DFT results

| Formula | Space group | System | Functional | Result |
|---|---|---|---|---|
| Gd2O3 | R-3c | 155Gd Mössbauer spectrum | r2SCAN meta-GGA | gadolinium isomer shift δ_IS (rel. to source in SmPd3 matrix) 0.49 mm/s; Gd Mössbauer quadrupole coupling constant e²qQ 5.15 mm/s; zz component of the Gd electric-field-gradient tensor in its principal axis system 11.7 ×10²¹ V/m²; electric field gradient asymmetry η at the gadolinium nucleus 0.00 |
| GdInNi | P-62m | 155Gd Mössbauer spectrum | r2SCAN meta-GGA | gadolinium isomer shift δ_IS (rel. to source in SmPd3 matrix) 0.33 mm/s; Gd Mössbauer quadrupole coupling constant e²qQ -0.98 mm/s; zz component of the Gd electric-field-gradient tensor in its principal axis system -2.23 ×10²¹ V/m²; electric field gradient asymmetry η at the gadolinium nucleus 0.61 |
| GdI6Y | C2 | 155Gd Mössbauer spectrum | r2SCAN+rVV10 | gadolinium isomer shift δ_IS (rel. to source in SmPd3 matrix) 0.53 mm/s; Gd Mössbauer quadrupole coupling constant e²qQ 0.05 mm/s; zz component of the Gd electric-field-gradient tensor in its principal axis system 0.125 ×10²¹ V/m²; electric field gradient asymmetry η at the gadolinium nucleus 0.61 |
| GdAu | Pm-3m | 155Gd Mössbauer spectrum | r2SCAN meta-GGA | gadolinium isomer shift δ_IS (rel. to source in SmPd3 matrix) 0.21 mm/s; Gd Mössbauer quadrupole coupling constant e²qQ -0.66 mm/s; zz component of the Gd electric-field-gradient tensor in its principal axis system -1.51 ×10²¹ V/m²; electric field gradient asymmetry η at the gadolinium nucleus 0.00 |
| GdZn12 | I4/mmm | 155Gd Mössbauer spectrum | r2SCAN meta-GGA | gadolinium isomer shift δ_IS (rel. to source in SmPd3 matrix) 0.61 mm/s |
| GdOs2 | P63/mmc | 155Gd Mössbauer spectrum | r2SCAN meta-GGA | gadolinium isomer shift δ_IS (rel. to source in SmPd3 matrix) 0.23 mm/s; Gd Mössbauer quadrupole coupling constant e²qQ -0.82 mm/s; zz component of the Gd electric-field-gradient tensor in its principal axis system -1.86 ×10²¹ V/m²; electric field gradient asymmetry η at the gadolinium nucleus 0.00 |
| AgGdRaSe3 | Cmcm | 155Gd Mössbauer spectrum | r2SCAN+rVV10 | gadolinium isomer shift δ_IS (rel. to source in SmPd3 matrix) 0.56 mm/s; Gd Mössbauer quadrupole coupling constant e²qQ 2.21 mm/s; zz component of the Gd electric-field-gradient tensor in its principal axis system 5.01 ×10²¹ V/m²; electric field gradient asymmetry η at the gadolinium nucleus 0.17 |
| GdMg3PtRu2Y2 | Amm2 | 155Gd Mössbauer spectrum | r2SCAN meta-GGA | gadolinium isomer shift δ_IS (rel. to source in SmPd3 matrix) 0.13 mm/s; Gd Mössbauer quadrupole coupling constant e²qQ 1.51 mm/s; zz component of the Gd electric-field-gradient tensor in its principal axis system 3.43 ×10²¹ V/m²; electric field gradient asymmetry η at the gadolinium nucleus 0.04 |